Li8Sb in P-3m1
functional: r2SCAN
bulk modulus: 20 GPa